[ωB97M-V/SMD//B3LYP-D4 with no outer waters] aqueous complex formation ([Ba(H2O)9]^2+ + HO2^- = [Ba(HO2)(H2O)8]^+ + H2O), ligand, in any protonation state: peroxide (remark: this method missed its lab check; the method's mean absolute error on like measurements is 9.3 log units): log10 of the binding constant at 25 °C = 4.5, standard Gibbs energy of reaction at 25 °C = -25.9 kJ/mol
[r²SCAN-D4/SMD//B3LYP-D4 with 12 explicit outer waters] formation of [Ga(C10H8N2)(H2O)4]³⁺ from [Ga(H2O)6]³⁺ and C10H8N2 in aqueous solution with release of 2 H2O, ligand, in any protonation state: 2,2′-bipyridine (remark: the same calculation in ωB97M-V/SMD missed its lab check; the method's mean absolute error on like measurements is 2.9 log units): log10 of the binding constant at 25 °C = 8.0
[r²SCAN-D4/SMD//B3LYP-D4 with no outer waters] formation of [Ni(C6H18N4)(H2O)2]²⁺ from [Ni(H2O)6]²⁺ and C6H18N4 with release of 4 H2O in aqueous solution, ligand, in any protonation state: triethylenetetramine (remark: the same calculation in ωB97M-V/SMD missed its lab check; the method's mean absolute error on like measurements is 10.1 log units): log10 of the binding constant at 25 °C = 27.8
[PBE0-D3(BJ)/SMD//B3LYP-D4 with no outer waters] the aqueous equilibrium [Au(CH3N5)(OH)(H2O)2]²⁺ + CH2N5⁻ ⇌ [Au(CH3N5)2(OH)2]⁺ + H2O, ligand, in any protonation state: 5-aminotetrazolate (remark: the same calculation in ωB97M-V/SMD missed its lab check; the method's mean absolute error on like measurements is 10.0 log units): log10 of the binding constant at 25 °C = 26.4
[PBE0-D3(BJ)/SMD//B3LYP-D4 with 12 explicit outer waters] Cu(H2O)4+ + C6H8N3O2- = Cu(C6H8N3O2)(H2O) + 3 H2O (in aqueous solution), ligand, in any protonation state: L-histidinate (remark: the same calculation in ωB97M-V/SMD missed its lab check; the method's mean absolute error on like measurements is 3.3 log units): log10 of the binding constant at 25 °C = 10.9
[PBE0-D3(BJ)/SMD//B3LYP-D4 with no outer waters] conversion of aqueous [Mn(C2H3O2)(H2O)4]⁺ and C2H3O2⁻ into dissolved [Mn(C2H3O2)2(H2O)3] plus H2O, ligand, in any protonation state: acetate (remark: the same calculation in ωB97M-V/SMD missed its lab check; the method's mean absolute error on like measurements is 10.0 log units): log10 of the binding constant at 25 °C = 6.1
[ωB97M-V/SMD//B3LYP-D4 with no outer waters] aqueous complex formation ([Ce(H3SiO4)(H2O)7]^2+ + H3SiO4^- = [Ce(H3SiO4)2(H2O)6]^+ + H2O), ligand, in any protonation state: silicate (remark: this method missed its lab check; the method's mean absolute error on like measurements is 9.3 log units): log10 of the binding constant at 25 °C = 8.9, standard Gibbs energy of reaction at 25 °C = -50.6 kJ/mol
[PBE0-D3(BJ)/SMD//B3LYP-D4 with 12 explicit outer waters] aqueous ligand exchange [Ga(H2O)6]³⁺ + C8H4O4²⁻ → [Ga(C8H4O4)(H2O)4]⁺ + 2 H2O, ligand, in any protonation state: phthalate (remark: the same calculation in ωB97M-V/SMD missed its lab check; the method's mean absolute error on like measurements is 3.3 log units): log10 of the binding constant at 25 °C = 4.2
[r²SCAN-D4/SMD//B3LYP-D4 with 12 explicit outer waters] [Ge(H2O)4]²⁺ + C2O4²⁻ = [Ge(C2O4)(H2O)] + 3 H2O (aqueous), ligand, in any protonation state: oxalate (remark: the same calculation in ωB97M-V/SMD missed its lab check; the method's mean absolute error on like measurements is 2.9 log units): log10 of the binding constant at 25 °C = 10.8
[r²SCAN-D4/SMD//B3LYP-D4 with no outer waters] substitution of C3H4N2 for H2O in aqueous [Fe(C3H4N2)(H2O)5]²⁺ to form [Fe(C3H4N2)2(H2O)4]²⁺, ligand, in any protonation state: imidazole (remark: the same calculation in ωB97M-V/SMD missed its lab check; the method's mean absolute error on like measurements is 10.1 log units): log10 of the binding constant at 25 °C = 2.7
[PBE0-D3(BJ)/SMD//B3LYP-D4 with 12 explicit outer waters] substitution of C3H4N2 for H2O in aqueous [Cd(C3H4N2)(H2O)5]²⁺ to form [Cd(C3H4N2)2(H2O)4]²⁺, ligand, in any protonation state: imidazole (remark: the same calculation in ωB97M-V/SMD missed its lab check; the method's mean absolute error on like measurements is 3.3 log units): log10 of the binding constant at 25 °C = 1.0
[PBE0-D3(BJ)/SMD//B3LYP-D4 with 12 explicit outer waters] substitution of C6H5N3 for H2O in aqueous [Hg(H2O)6]²⁺ to form [Hg(C6H5N3)(H2O)5]²⁺, ligand, in any protonation state: benzotriazole (remark: the same calculation in ωB97M-V/SMD missed its lab check; the method's mean absolute error on like measurements is 3.3 log units): log10 of the binding constant at 25 °C = 4.8
[PBE0-D3(BJ)/SMD//B3LYP-D4 with 12 explicit outer waters] the aqueous equilibrium [Mo(H2O)6]³⁺ + C2H3O2⁻ ⇌ [Mo(C2H3O2)(H2O)5]²⁺ + H2O, ligand, in any protonation state: acetate (remark: the same calculation in ωB97M-V/SMD missed its lab check; the method's mean absolute error on like measurements is 3.3 log units): log10 of the binding constant at 25 °C = 8.1
[r²SCAN-D4/SMD//B3LYP-D4 with no outer waters] [GaBr(H2O)5]²⁺ + Br⁻ = [GaBr2(H2O)4]⁺ + H2O in aqueous solution (remark: the same calculation in ωB97M-V/SMD missed its lab check; the method's mean absolute error on like measurements is 10.1 log units): log10 of the binding constant at 25 °C = 7.2
[PBE0-D3(BJ)/SMD//B3LYP-D4 with 12 explicit outer waters] the aqueous equilibrium [Ce(H2O)8]³⁺ + H2NSO3⁻ ⇌ [Ce(H2NSO3)(H2O)8]²⁺, ligand, in any protonation state: sulfamate (remark: the same calculation in ωB97M-V/SMD missed its lab check; the method's mean absolute error on like measurements is 3.3 log units): log10 of the binding constant at 25 °C = 1.8
[ωB97M-V/SMD//B3LYP-D4 with no outer waters] reaction [Ce(H2O)8]³⁺ + H2PO2⁻ ⇌ [Ce(H2PO2)(H2O)7]²⁺ + H2O in aqueous solution, ligand, in any protonation state: hypophosphite (remark: this method missed its lab check; the method's mean absolute error on like measurements is 9.3 log units): log10 of the binding constant at 25 °C = 7.1, standard Gibbs energy of reaction at 25 °C = -40.7 kJ/mol
[ωB97M-V/C-PCM//B3LYP-D4 with no outer waters] displacement of 2 H2O from aqueous [Pb(C3H2O4)(H2O)3] by C3H2O4²⁻ to form [Pb(C3H2O4)2(H2O)]²⁻, ligand, in any protonation state: malonate (remark: the same calculation in ωB97M-V/SMD missed its lab check): log10 of the binding constant at 25 °C = 15.8
[r²SCAN-D4/SMD//B3LYP-D4 with 12 explicit outer waters] formation of [Cu(C6H18N4)(H2O)]²⁺ from [Cu(H2O)6]²⁺ and C6H18N4 with release of 5 H2O in aqueous solution, ligand, in any protonation state: triethylenetetramine (remark: the same calculation in ωB97M-V/SMD missed its lab check; the method's mean absolute error on like measurements is 2.9 log units): log10 of the binding constant at 25 °C = 27.3